Calculated properties

The etch step (*O)SiF3 + HF(g) + HF(g) → *OH + HF(g) + SiF4(g) (HF breaking the last Si-O back bond, with a second HF as the proton's relay; once the site has reacted with 2 HF) on (101) surface of α-cristobalite SiO₂ with 4.9 fluorine atoms per square nanometer (lateral cell size: 1.63 nm²) was studied in HSE06-D3(BJ)//r2SCAN+rVV10 with a CCSD(T) cluster correction (remark: not checked against measurements; a lower adsorbed state, with the proton already passed, may exist), where its co-adsorption energy of both molecules before reaction (negative if bound) equals -0.80 eV.